N6Sr3W2 (#139), (001) facet, top layer N, then Sr | r2SCAN meta-GGA | N surface-atom displacement along the outward normal, referenced to the slab center -0.01 Å
Tl3NbSe4 (I-43m), (111) surface, ending in Se over Se, from the bulk band edges | HSE06 hybrid DFT | electron affinity χ 3.68 eV
Cs2NaCoF6 (C2/m), (11-1) surface, ending in Cs over F | r²SCAN+U | occupied surface-state energy referenced to the valence band top 0.10 eV | directionally averaged tensile surface stress 0.0 N/m
KLi4NbO5 (P-1), F on O's site, site 2i at 0.47 0.16 0.78, in the growth that favours it most | r²SCAN with HSE06 band edges | formation energy with the Fermi level at midgap -0.01 eV